We ran PBEsol on Sc₃Ge₂N₃O₄ in I-4m2 (constrained to the Sc₃Si₂N₃O₄ lattice) and found that its electron effective mass is 0.72 m_e.
When BaSrTi₂O₆ in P4/mmm ((100)-plane biaxial strain: +1.2%) is calculated with revPBE, the electron effective mass is 0.62 m_e.
When WGePbO6 in P2 (at 0.5 GPa) is calculated with PBEsol, the electron effective mass is 1.53 m_e.
We ran RPBE on Ba2PbO4 in Pbam (on the lattice of Sr2PbO4) and found that its electron effective mass is 0.48 m_e.
When a sheet of NbMo2ReS8 is calculated with PBE (remark: doubtful), the electron effective mass is 0.65 m_e.
We ran PBEsol on KCrAs₂O₇ in C2 (-4.5% biaxial strain parallel to (001), zero out-of-plane strain) and found that its electron effective mass is 0.68 m_e.
We ran PBE+D4 on InGa₃Se₃S in P3m1 and found that its electron effective mass is 0.12 m_e.
When Mg2ZnHgSTe3 in Pmm2 (+0.5% biaxial strain in the (001) plane) is calculated with PBEsol, the electron effective mass is 0.11 m_e.
We ran PW91 on tetragonal ZrOS (under uniaxial strain of +1% in the [110] direction) and found that its electron effective mass is 0.42 m_e.
When InAl₃O₆ in Pm is calculated with PBE, the electron effective mass is 0.54 m_e.
When S in P3₂21 is calculated with PBE (remark: doubtful), the electron effective mass is 1.67 m_e.
When kappa-Al₂O₃ is calculated with r2SCAN+SOC, the electron effective mass is 0.39 m_e.